Simulation summary

Q: What does r2SCAN+rVV10 give for a freestanding (111)-oriented HfO2 thin film 8 cation layers thick, cut from the ferroelectric orthorhombic Pca2_1 phase (c-axis polarization, 45 Å² cell, 4 H2O added to each surface, 1 H⁺ relocated from the positively poled to the negatively poled surface) (remark: not checked against measurements)?
A: The interlayer separation Δz between cation planes 7 and 8 (plane 1 at the positive polar surface) is 2.930 angstrom.